{"compound": "MgCuAs", "space_group": "P3m1, #156", "system": "neutral arsenic vacancy defect (next to 6 Cu and 1 Mg), 54-atom cell", "method": "r2SCAN", "mean radial displacement of the defect's first coordination shell (positive outward) [angstrom]": -0.366, "largest displacement of a host atom [angstrom]": 0.972}